Simulation summary

beta-Si₃N₄, Si-site Ag, charge -2, spin 1/2, about Cs symmetry, nucleus: Ag with 4 N at 2.04 to 2.09 Å, part of the defect and with the most spin; HSE (remark: transition-metal guests' couplings missed their lab check; the orbital term is left out, and may be large); ¹⁰⁷Ag isotropic hyperfine parameter A_iso 68.7 MHz; ¹⁰⁷Ag dipolar hyperfine coupling T (A∥ = a_iso + 2T) -32.3 MHz